Computed values

formula & case & theory & remark & result \\
\hline
cluster of 2 Cu atoms on Si(111) terminated by a single H on each top Si atom & putative global minimum, unreacted with the surface & rev-vdW-DF2 & the same calculation in r2SCAN+rVV10 missed its lab check; rests on an intact structure that is metastable against reacting with the surface & ΔE per atom relative to bulk metal 1.81 eV; energy released per atom on forming the adsorbed cluster from free gas-phase atoms (positive if exothermic) 1.79 eV \\
5-atom Ru cluster on the hydroxylated α-Al₂O₃(0001) surface (bridging OH density 15.3 nm⁻²) & putative global minimum, unreacted with the surface & rev-vdW-DF2 & the same calculation in r2SCAN+rVV10 missed its lab check & ΔE per atom relative to bulk metal 3.18 eV; energy released per atom on forming the adsorbed cluster from free gas-phase atoms (positive if exothermic) 3.98 eV; splitting energy into 3-atom + 2-atom adsorbed clusters 5.04 eV \\
Re_5 on single-layer WSe₂ & putative global minimum, unreacted with the surface & r2SCAN+rVV10 & this method missed its lab check & ΔE per atom relative to bulk metal 3.82 eV; energy released per atom on forming the adsorbed cluster from free gas-phase atoms (positive if exothermic) 4.14 eV \\
5-atom iridium nucleus on the clean RuO₂(110) surface & putative global minimum, unreacted with the surface & RPBE & the same calculation in r2SCAN+rVV10 missed its lab check; the slab's magnetism may be an artefact & ΔE per atom relative to bulk metal 1.55 eV; energy released per atom on forming the adsorbed cluster from free gas-phase atoms (positive if exothermic) 4.98 eV \\
3-atom W cluster on the bare α-MoO₃(010) surface & putative global minimum, unreacted with the surface & rev-vdW-DF2 & the same calculation in r2SCAN+rVV10 missed its lab check; may include a change of the surface itself; an atom lies within the surface; rests on an intact structure that is metastable against reacting with the surface & ΔE per atom relative to bulk metal 1.35 eV; energy released per atom on forming the adsorbed cluster from free gas-phase atoms (positive if exothermic) 7.39 eV \\
Ni 5-atom cluster on α-cristobalite SiO₂(101) with 4.9 F per square nanometre & putative global minimum, unreacted with the surface & GGA-PBEsol & the same calculation in r2SCAN+rVV10 missed its lab check; a lower flat form between the capping groups may have been missed; the program warned about an electronic state; a cluster changed between flat and heaped in this method & ΔE per atom relative to bulk metal 2.44 eV; energy released per atom on forming the adsorbed cluster from free gas-phase atoms (positive if exothermic) 3.02 eV \\
2-atom Pd nanocluster on Ru(0001) with O occupying 25% of the hcp hollows in a (2×2) superstructure & putative global minimum, unreacted with the surface & r2SCAN+rVV10 & this method missed its lab check; the slab's magnetism may be an artefact; this method wrongly makes the bulk metal magnetic & ΔE per atom relative to bulk metal 0.71 eV \\
Mg3 cluster adsorbed on the bare TiN(111) surface with Ti termination & putative global minimum, unreacted with the surface & RPBE & the same calculation in r2SCAN+rVV10 missed its lab check; the slab's magnetism may be an artefact & ΔE per atom relative to bulk metal -0.37 eV; energy released per atom on forming the adsorbed cluster from free gas-phase atoms (positive if exothermic) 1.70 eV \\
Co_3 on single-layer WS₂ & putative global minimum, unreacted with the surface & r2SCAN+rVV10 & this method missed its lab check; rests on an intact structure that is metastable against reacting with the surface; the reference is hcp Co, though this method puts fcc lower & ΔE per atom relative to bulk metal 2.33 eV \\
Mo_5 cluster on the clean m-HfO₂(1̄11) surface & putative global minimum, unreacted with the surface & rev-vdW-DF2 & the same calculation in r2SCAN+rVV10 missed its lab check & ΔE per atom relative to bulk metal 2.37 eV; energy released per atom on forming the adsorbed cluster from free gas-phase atoms (positive if exothermic) 4.39 eV; splitting energy into 3-atom + 2-atom adsorbed clusters 2.99 eV \\
a 2-atom Co cluster on bare NiAl(110) & lowest form found, unreacted with the surface & r2SCAN+rVV10 & this method missed its lab check; the reference is hcp Co, though this method puts fcc lower & ΔE per atom relative to bulk metal 1.22 eV \\
a 4-atom Pd cluster on Cu(100) & lowest form found, unreacted with the surface & RPBE & the same calculation in r2SCAN+rVV10 missed its lab check; a larger cell may hold a lower, longer shape; this method wrongly makes the bulk metal magnetic & ΔE per atom relative to bulk metal 0.07 eV \\
a 2-atom Al cluster on bare InP(110) & lowest form found, unreacted with the surface & r2SCAN+rVV10 & this method missed its lab check; the flat form isn't level & ΔE per atom relative to bulk metal 1.04 eV; energy released per atom on forming the adsorbed cluster from free gas-phase atoms (positive if exothermic) 2.70 eV \\
4-atom Al cluster on a free-standing MoS₂ monolayer with 1/16 of the top-layer S atoms removed & putative global minimum, unreacted with the surface & rev-vdW-DF2 & the same calculation in r2SCAN+rVV10 missed its lab check & ΔE per atom relative to bulk metal 0.57 eV; energy released per atom on forming the adsorbed cluster from free gas-phase atoms (positive if exothermic) 2.77 eV \\
6-atom Ru cluster on the β-Si₃N₄(101̄0) surface terminated by 4.5 NH₂ and 4.5 NH per nm² & putative global minimum, unreacted with the surface & GGA-PBEsol & the same calculation in r2SCAN+rVV10 missed its lab check & ΔE per atom relative to bulk metal 2.76 eV; energy released per atom on forming the adsorbed cluster from free gas-phase atoms (positive if exothermic) 5.01 eV; splitting energy into 4-atom + 2-atom adsorbed clusters 5.26 eV \\
a 2-atom Cu cluster on Ge(100)-(2×1), with one H on each dimer atom & lowest form found, unreacted with the surface & rev-vdW-DF2 & the same calculation in r2SCAN+rVV10 missed its lab check; rests on an intact structure that is metastable against reacting with the surface & ΔE per atom relative to bulk metal 1.48 eV; energy released per atom on forming the adsorbed cluster from free gas-phase atoms (positive if exothermic) 2.11 eV \\
Co4 cluster adsorbed on the bare WC(0001) surface with W termination & putative global minimum, unreacted with the surface & r2SCAN+rVV10 & this method missed its lab check; the reference is hcp Co, though this method puts fcc lower & ΔE per atom relative to bulk metal 0.37 eV \\
Ru_5 adsorbed on pristine β-Mo₂N(001) & putative global minimum, unreacted with the surface & RPBE & the same calculation in r2SCAN+rVV10 missed its lab check & ΔE per atom relative to bulk metal 1.17 eV; energy released per atom on forming the adsorbed cluster from free gas-phase atoms (positive if exothermic) 4.80 eV \\
Mo_3 on single-layer MoTe₂ & putative global minimum, unreacted with the surface & rev-vdW-DF2 & the same calculation in r2SCAN+rVV10 missed its lab check; the flat form isn't level & ΔE per atom relative to bulk metal 3.47 eV; energy released per atom on forming the adsorbed cluster from free gas-phase atoms (positive if exothermic) 3.29 eV \\
6-atom ruthenium nucleus on the clean IrO₂(110) surface & putative global minimum, unreacted with the surface & r2SCAN+rVV10 & this method missed its lab check; the thin slab distorts & ΔE per atom relative to bulk metal 1.26 eV; energy released per atom on forming the adsorbed cluster from free gas-phase atoms (positive if exothermic) 5.41 eV; splitting energy into 4-atom + 2-atom adsorbed clusters 0.67 eV; splitting energy into 3-atom + 3-atom adsorbed clusters 1.96 eV \\
Co3 cluster on Al(111) & putative global minimum, unreacted with the surface & r2SCAN+rVV10 & this method missed its lab check; rests on an intact structure that is metastable against reacting with the surface; the reference is hcp Co, though this method puts fcc lower & ΔE per atom relative to bulk metal 1.15 eV \\
a 2-atom Rh cluster on Pt(111) & lowest form found, unreacted with the surface & r2SCAN+rVV10 & this method missed its lab check; the program warned about an electronic state & ΔE per atom relative to bulk metal 1.27 eV; energy released per atom on forming the adsorbed cluster from free gas-phase atoms (positive if exothermic) 4.52 eV \\